| formula | symmetry | case | method | result | observed |
|---|---|---|---|---|---|
| NiSi2 | Fm-3m | (110) surface, no spin | r2SCAN | work function 4.61 eV | NiSi2 (Fm-3m): work function 5.03 eV |
| tetragonal scandium orthotantalate (ScTaO4) | I-4m2 | temperature: 300, mass of: Ta, mass: 121.8 | Boltzmann equation in r²SCAN, with Ta's mass set to 121.8 | r2SCAN Boltzmann-transport lattice thermal conductivity κ_lat at 300 K, averaged over x, y and z, with the mass of one element artificially changed 12.57 W m-1 K-1; maximum directional κ_L at 300 K from the r2SCAN phonon Boltzmann transport equation with one element's mass modified 16.29 W m-1 K-1; lattice thermal conductivity along the least conductive direction at 300 K (BTE, r2SCAN, one element's atomic mass modified) 5.14 W m-1 K-1; r2SCAN-BTE phonon thermal conductivity anisotropy factor (highest/lowest direction) at 300 K after changing the atomic mass of one element 3.17; isotopically pure average lattice thermal conductivity at 300 K (r2SCAN, BTE, one element's mass changed) 12.58 W m-1 K-1; mean phonon Γ/ω at 300 K (r2SCAN BTE, atomic mass of one species altered) 1.92 % | - |
| rhombohedral Au6Ni | R-3m | - | r2SCAN | volume per atom 16.7 Å³ per atom | - |
| trigonal Ti7La4Pb4O24 | P3 | - | r²SCANh | calculated smallest valence-to-conduction band separation at the same k-point 3.14 eV; calculated band gap with SOC 3.11 eV; density ρ 7.34 g cm⁻³; energy above the lowest-energy combination of other phases 36 meV/atom | - |
| hexagonal Mo4TaN3 | P-6m2 | - | r2SCAN | formation energy per atom -0.58 eV atom⁻¹ | - |
| tetragonal Hg2GeSiP4 | I-4 | - | HSE06 | calculated smallest valence-to-conduction band separation at the same k-point 1.43 eV; density ρ 5.98 g cm⁻³; energy above the lowest-energy combination of other phases 0 meV/atom | - |
| trigonal CuBiTe2 | P3m1 | - | HSE06 | calculated smallest valence-to-conduction band separation at the same k-point 1.06 eV | - |
| KGaTe2 | I4/mcm | - | r²SCAN+rVV10 | magnetization M 0.00 μ_B/atom | - |